Calculated properties

Boltzmann transport in two models of scattering (r²SCAN's bands fitted to HSE06's, with spin-orbit coupling) predicts that hexagonal yttrium antimonide (YSb) (space group P-6m2) has a two-signed Seebeck coefficient at 600 K of 65 μV/K.